Calculated properties

Within r2SCAN, SmTc2Si2 [I4/mmm] is found to have an E_form of -0.66 eV atom⁻¹. Within r2SCAN+rVV10, YRhGaSb3 [P3m1] is found to have an E_form of -0.69 eV atom⁻¹. Within r2SCAN, Sc2TiAl [Cmcm] is found to have an E_form of -0.25 eV atom⁻¹. YV5Co3 [Pmma] was studied in r2SCAN, where its E_form equals -0.08 eV atom⁻¹. Within r2SCAN, TbH3 [Pm-3n] is found to have an E_form of -0.68 eV atom⁻¹. Ca2PtGeP4 [C2/c] was studied in r2SCAN, where its E_form equals -0.73 eV atom⁻¹. Within r2SCAN, TaRuAs [Pnma] is found to have an E_form of -0.44 eV atom⁻¹. Fe2PdSn [P3m1] was studied in r2SCAN, where its E_form equals -0.19 eV atom⁻¹. Within r2SCAN+U, NiCoVO5 [C2/c] is found to have an E_form of -1.66 eV atom⁻¹. Ni2AlSi [P63/mmc] was studied in r2SCAN, where its E_form equals -0.58 eV atom⁻¹. Fe2BP [P21] (spin-paired calculation) was studied in r2SCAN, where its E_form equals -0.02 eV atom⁻¹. TiRu2O7 [C2/c] was studied in r2SCAN+rVV10, where its E_form equals -1.75 eV atom⁻¹. Mg2W3Si4 [P21/c] was studied in r2SCAN, where its E_form equals -0.13 eV atom⁻¹. Within r2SCAN, Na2CoAlO4 [Imma] is found to have an E_form of -2.12 eV atom⁻¹. Within r2SCAN, Cu5RuO4 [P2/m] is found to have an E_form of -0.53 eV atom⁻¹. Within r2SCAN, Cr3Ir4MoO20 [P1] is found to have an E_form of -1.32 eV atom⁻¹. Within r2SCAN+rVV10, BiScSnO5 [Cc] is found to have an E_form of -2.32 eV atom⁻¹. Within r2SCAN, Mg3In2N4 [Pna21] (spin-paired calculation) is found to have an E_form of -0.51 eV atom⁻¹. Within r2SCAN, ThSeS [Pnma] is found to have an E_form of -2.23 eV atom⁻¹. CaIr2O5 [P4/mmm] was studied in r2SCAN, where its E_form equals -1.23 eV atom⁻¹. Within r2SCAN+rVV10, Zn2In2Se5 [Pc] is found to have an E_form of -0.75 eV atom⁻¹. Within r2SCAN+rVV10, Cu2TaO4 [Cc] is found to have an E_form of -1.83 eV atom⁻¹. Within r2SCAN, CsFeMoO5 [Pnna] is found to have an E_form of -2.03 eV atom⁻¹. Ta37Ni26Ga15 [C2/m] (spin-paired calculation) was studied in r2SCAN, where its E_form equals -0.34 eV atom⁻¹.